{"compound": "Si(111) fully capped with H on top Si sites, 7.8 nm⁻² of which have been exchanged for F", "system": "one impact of a neutral 50 eV Ar atom, incident along the normal, on a line that passes 1.72 Å from F 1.6 Å above the top and 1.72 Å from Si at the top, slab at 0 K, at the moment of the greatest force on the projectile", "method": "r²SCAN molecular dynamics", "remark": "one trajectory, not a mean", "force acting on the projectile [eV/Å]": 69.2, "d(projectile–nearest Si) [Å]": 1.39, "projectile KE [eV]": 12.83}
{"compound": "a-SiO₂ surface model carrying 1.4 free OH per square nanometre", "system": "one impact of a neutral 25 eV H atom, incident along the normal, on a line that passes 0.34 Å from O 0.6 Å below the top and 1.46 Å from Si 1.2 Å below the top, slab at 0 K, at the moment of the greatest force on the projectile", "method": "r²SCAN molecular dynamics", "remark": "one trajectory, not a mean; a learned potential made the glass", "force acting on the projectile [eV/Å]": 110.8, "d(projectile–nearest O) [Å]": 0.57, "projectile KE [eV]": 9.70}
{"compound": "rearranged form of amorphous Al2O3 with F", "system": "one impact of a neutral 35 eV Ar atom, incident along the normal, aimed at a point 0.1 Å from the highest Al atom, on a line that passes 0.84 Å from F 1.3 Å above the top and 0.10 Å from Al at the top, slab at 0 K, at the moment of the greatest force on the projectile", "method": "r²SCAN molecular dynamics", "remark": "one trajectory, not a mean; a learned potential made the glass", "force acting on the projectile [eV/Å]": 27.9, "d(projectile–nearest F) [Å]": 1.56, "depth of the incident particle beneath the highest host atom (negative when above) [Å]": -2.31, "projectile KE [eV]": 21.30}
{"compound": "freestanding monolayer h-BN", "system": "one impact of a neutral 25 eV Ar atom, incident along the normal, aimed at a point 0.1 Å from the middle of the widest gap between the top atoms, on a line that passes 1.35 Å from N at the top and 1.38 Å from B at the top, slab at 0 K, at the moment of the greatest force on the projectile", "method": "r²SCAN molecular dynamics", "remark": "one trajectory, not a mean", "force acting on the projectile [eV/Å]": 24.1, "d(projectile–nearest B) [Å]": 1.89, "depth of the incident particle beneath the highest host atom (negative when above) [Å]": -1.15, "projectile KE [eV]": 9.16}